Simulation summary

LAK + Landauer transport gives the 77° asymmetrical (-7 1 5)//(0 1 -2) grain boundary in TiSi<sub>2</sub> (C54) (with a the shortest axis and c the longest) (remark: the same calculation in r2SCAN missed its lab check on pure metals' clean boundaries; a form of nearly equal energy has another resistance) a specific resistance of 2.33 fΩ m², a mean electron reflection probability (incident from the (-7 1 5) grain) of 61.2 %, a mean electron reflection probability (incident from the (0 1 -2) grain) of 57.2 % and a Landauer conductance per area of 0.2538 ×10¹⁵ S/m². LAK + Landauer transport predicts that the Σ51 (1 1 10)[1-10] symmetric tilt grain boundary in bcc Ta (remark: the same calculation in r2SCAN missed its lab check) has a specific resistance of 0.599 fΩ m², a mean electron reflection probability of 50.3 % and a Landauer conductance per area of 0.8386 ×10¹⁵ S/m². PBEsol + SOC + Landauer transport predicts that the (001) interface with fcc Rh below and fcc Ir above (listed from the bottom up, strained by up to 0.6%, close-packed rows parallel) (remark: the same calculation in r2SCAN missed its lab check; an idealized interface) has a specific resistance of 0.0847 fΩ m², a mean electron reflection probability (incident from the lower Rh) of 22.2 %, a mean electron reflection probability (incident from the upper Ir) of 7.79 % and a Landauer conductance per area of 1.769 ×10¹⁵ S/m². r²SCAN + Landauer transport predicts that the Σ37 (610)[001] symmetric tilt grain boundary in bcc Mo (remark: this method missed its lab check) has a specific resistance of 0.508 fΩ m², a mean electron reflection probability of 38.6 % and a Landauer conductance per area of 0.7590 ×10¹⁵ S/m².